Computed values

When one copper adatom on a 1×1 commensurate palladium overlayer two atomic layers thick on Ru(0001) is calculated with transition-state theory on RPBE with r2SCAN+rVV10's prefactor (remark: not checked against measurements; the added element's arrangement is assumed), the rate per path of hopping in the easiest direction (25 °C) is 6.4e+10 s⁻¹.
We ran transition-state theory on PBEsol with r2SCAN+rVV10's prefactor on a single Mo adatom on Cu(100) covered by one pseudomorphic Zn layer (remark: not checked against measurements; the adatom is metastable, as it's lower once it enters or rearranges the surface; the adatom is partly embedded, or the surface buckles under it; the added element's arrangement is assumed) and found that its rate per path of hopping in the easiest direction (25 °C) is 170000 s⁻¹, its rate per path of hopping in the easiest direction (100 °C) is 4.5e+06 s⁻¹, its rate per path of hopping in the easiest direction (250 °C) is 1.9e+08 s⁻¹ and its rate per path of hopping in the easiest direction (400 °C) is 1.5e+09 s⁻¹.
When a single Cu adatom on the W(110) surface alloy with 25 at.% Al in the outermost layer is calculated with transition-state theory on PBEsol with r2SCAN+rVV10's prefactor (remark: not checked against measurements; the added element's arrangement is assumed), the rate per path of hopping in the easiest direction (25 °C) is 1500 s⁻¹, the rate per path of hopping in the easiest direction (100 °C) is 96000 s⁻¹, the rate per path of hopping in the easiest direction (250 °C) is 1.1e+07 s⁻¹ and the rate per path of hopping in the easiest direction (400 °C) is 1.5e+08 s⁻¹.
We ran transition-state theory on PBEsol with r2SCAN+rVV10's prefactor on a single Mo adatom on 2 ML pseudomorphic W/Mo(110) (remark: not checked against measurements; the added element's arrangement is assumed) and found that its rate per path of hopping in the easiest direction (25 °C) is 0.056 s⁻¹, its rate per path of hopping in the easiest direction (100 °C) is 30 s⁻¹, its rate per path of hopping in the easiest direction (250 °C) is 37000 s⁻¹ and its rate per path of hopping in the easiest direction (400 °C) is 2e+06 s⁻¹.
We ran transition-state theory on RPBE with r2SCAN+rVV10's prefactor on a single Ni adatom on the Ta(110) surface (remark: the same calculation in r2SCAN+rVV10 missed its lab check on barriers) and found that its rate per path of hopping in the easiest direction (25 °C) is 24000 s⁻¹, its rate per path of hopping in the easiest direction (100 °C) is 920000 s⁻¹, its rate per path of hopping in the easiest direction (250 °C) is 5.8e+07 s⁻¹ and its rate per path of hopping in the easiest direction (400 °C) is 5.8e+08 s⁻¹.